DFT results

GGA-PBEsol predicts that CTi6Zn2 (space group P-62m) has a c33 of 247.5 GPa, a c44 of 63.70 GPa, a Poisson's ratio νH in the Hill approximation of 0.292, a speed of sound (longitudinal, polycrystalline) of 6.452 km s⁻¹, a polycrystalline transverse sound velocity of 3.496 km s⁻¹ and a Debye temperature from elastic wave velocities of 478.0 K. r²SCAN+D3(BJ)-ATM gives Fr2I6InLu (space group Fm-3m) a reciprocal of the direction-averaged inverse hole effective mass of 0.494 m₀.